Simulation summary

r²SCAN+rVV10 run on α-cristobalite SiO2(101) with 4.9 single silanols per nm², etch step (*NH)3SiF + HF(g) + H2O(g) → (*NH)2SiF2 + *NH2 + H2O(g) (HF breaking the Si-N back bond, with H2O as the proton's relay; NH in place of three of the site's O neighbours), 1.63 nm² cell (remark: this method missed its lab check on barriers; a lower path may exist) finished: barrier height measured from the adsorbed state = 1.22 eV, transition-state energy vs. reactants at infinite separation = -0.11 eV, reverse activation barrier relative to an intermediate = 1.13 eV
RPBE//r²SCAN+rVV10 run on Cl-saturated Si(001)-(2×1) surface, reaction BH3(g) + Cl* → BH2* + HCl(g) (exchange with a surface group; the two bonds swap partners) at a surface Si atom, 2.36 nm² cell (remark: not checked against measurements) finished: intrinsic activation energy (adsorbed state to transition state) = 2.07 eV, relative energy of the TS (separated reactants = 0) = 2.19 eV, reverse activation barrier Ea,r with respect to the adsorbed products = 1.40 eV, effective barrier with desorption included (largest climb from any state to a later one along the reaction path) = 2.19 eV
r²SCAN+rVV10 run on beta-Si3N4 (0001) surface bearing 6.0 NH2 and 6.0 NH per nm², etch step (*N)2SiF2 + NH3(g) → (*N)SiF2(NH2) + *NH (NH3 breaking the Si-N back bond; once the site has reacted with 1 HF; the site also has a dative bond to *NH2), 1.50 nm² cell (remark: this method missed its lab check on barriers) finished: barrier height measured from the adsorbed state = 1.47 eV, transition-state energy vs. reactants at infinite separation = 1.03 eV